First-principles data

Within r2SCAN meta-GGA, La2Ni3PdSi4 in P-4m2 is found to have a V_zz at the La nucleus of 4.01 ×10²¹ V/m², a La-site field-gradient asymmetry parameter of 0.06, an absolute value of eQV_zz/h at the lanthanum nucleus of 20.0 MHz, a highest La NQR frequency of 4.28 MHz, a V_zz at the Pd nucleus of 0.54 ×10²¹ V/m² and a Pd-site field-gradient asymmetry parameter of 0.00.
Within r2SCAN meta-GGA, Y2VRu3 in P63/mmc is found to have a 4d-projected electron count per Y site in the occupied bands of 2.2, a normalized first moment of the occupied Y 4d projected density of states about E_F of -2.09 eV, a 3d-projected electron count per V site in the occupied bands of 3.7, a normalized first moment of the occupied V 3d projected density of states about E_F of -2.24 eV, a 4d-projected electron count per Ru site in the occupied bands of 7.4 and a normalized first moment of the occupied Ru 4d projected density of states about E_F of -2.26 eV.
La4Mn6O19 in I23 was studied in r²SCAN+U, where its N(E_F) equals 0.54 per eV per atom.
Within r2SCAN meta-GGA, Y5Mg8Cu5 in Pmma, no. 51 is found to have a volume per atom of 21.6 Å3/atom.
Within r2SCAN meta-GGA, Y6Pd2In in Immm is found to have an average Bader charge of Y of 1.16 e, an average Bader charge of Pd of -2.29 e and an average Bader charge of In of -2.39 e.
C12H10ClFN2O2 in P-1 was studied in r²SCAN+SOC, where its magnitude of the valence-band spin splitting equals 0.00 meV, its spin-splitting parameter α of the valence band equals 0.00 eV Å, its spin-orbit-induced spin splitting in the conduction band equals 0.00 meV and its conduction-band spin-splitting coefficient α equals 0.00 eV Å.
Within r2SCAN meta-GGA, Ni6CuZn in P-6m2, no. 187 is found to have a C_abs/V of a small sphere in water (400–700 nm) of 18 μm²/μm³ and a C_abs/V of a small sphere in water (700–1350 nm) of 3.8 μm²/μm³.
CaPd4Bi2 in P42/mnm was studied in r2SCAN meta-GGA, where its shear modulus G equals 22.9 GPa, its E-modulus equals 63.5 GPa, its Poisson's ratio ν equals 0.39, its mass density equals 10.1 g/cc, its bulk modulus B equals 92.5 GPa and its elastic anisotropy (universal index) equals 2.0.
Within r2SCAN meta-GGA, TaNb14Ga in P4/mmm, no. 123 is found to have a V_zz at the Ga nucleus of -0.24 ×10²¹ V/m², a Ga-site field-gradient asymmetry parameter of 0.00, an absolute value of eQV_zz/h at the gallium nucleus of 1.01 MHz and a highest Ga NQR frequency of 0.503 MHz.
Within r2SCAN meta-GGA, BaPd2BiAs in P21/m is found to have a dip position in the reflection spectrum of 460 nm and a reflectance at the dip minimum of 28 %.
FeI3Cl4 in Imm2, no. 44 was studied in r²SCAN+U+rVV10, where its spacing between the uppermost valence band and the next one of like spin equals 0.01 eV.
CmP5 in P21/m, no. 11 was studied in r2SCAN meta-GGA, where its largest local spin moment inside an integration sphere equals 6.81 Bohr magnetons.
Ba2Pd3Bi5 in Ibam was studied in r²SCAN+rVV10, where its average Bader charge of Ba equals 1.27 e, its average Bader charge of Pd equals -0.64 e and its average Bader charge of Bi equals -0.13 e.
L10 CoPd was studied in r2SCAN meta-GGA, where its mean Bader basin volume V_Bader of Co equals 11.0 Å3 and its mean Bader basin volume V_Bader of Pd equals 15.3 Å3.
Within r²SCAN+U, RbLi2CeBr6 in R-3, no. 148 is found to have a Br-site field-gradient asymmetry parameter of 0.50, an absolute value of eQV_zz/h at the bromine nucleus of 25.4 MHz and a highest Br NQR frequency of 13.2 MHz.
C18H36F6N4NiO6S4 in P-1, no. 2 was studied in r²SCAN+rVV10, where its mean Bader basin volume V_Bader of F equals 14.6 Å3.